crystal & symmetry & theory & result \\
\hline
Al₃CuIr₂Y₃ & P6̄2m & r²SCAN & heat of formation -0.79 eV per atom \\
Ti₆Bi₇SrO₂₄ & P1 & r²SCAN & stiffness matrix element C24 -3.9 GPa; stiffness matrix element C25 0.1 GPa; stiffness matrix element C26 -4.9 GPa; stiffness matrix element C34 -0.6 GPa; stiffness matrix element C35 -3.8 GPa; stiffness matrix element C36 -0.3 GPa \\